Ca2ZnP2 (I4/mmm, No. 139) by DFT (PBEsol) (remark: doubtful: the gap is so narrow that the bands may be inverted) -> hole effective mass m_h* harmonically averaged over directions 0.384 m0
TiZrO4 (Pmmn), on the lattice of HfZrO4 by DFT (PBE) -> hole effective mass m_h* harmonically averaged over directions 1.672 m0
WMo3Te8 (Pmm2), -1.6% biaxial strain in the (010) plane by rev-vdW-DF2 -> hole effective mass m_h* harmonically averaged over directions 0.673 m0, E_strain 6.513 meV atom⁻¹, ⟨σ_∥⟩ (tension positive) -2.567 GPa
vacancy-ordered double perovskite potassium bromoplatinate (Fm-3m, No. 225), at a pressure of 2 GPa by DFT-LDA (remark: doubtful) -> hole effective mass m_h* harmonically averaged over directions 0.772 m0
Sc2InGaO6 (R3, No. 146) by DFT (r2SCAN) -> hole effective mass m_h* harmonically averaged over directions 1.453 m0
InPb2NbO6 (P4/mmm) by DFT (r2SCAN) (remark: doubtful) -> hole effective mass m_h* harmonically averaged over directions 0.675 m0
Li3NbO4 (trilithium niobate) (Pnma, No. 62), in the unit cell of Li3VO4 by DFT (r2SCAN) (remark: doubtful) -> hole effective mass m_h* harmonically averaged over directions 3.938 m0
BaFCl (P4/nmm, No. 129), +1.5% isotropic strain within the (001) plane by DFT (PBEsol) -> hole effective mass m_h* harmonically averaged over directions 1.415 m0, E_strain 1.574 meV atom⁻¹, ⟨σ_∥⟩ (tension positive) 0.853 GPa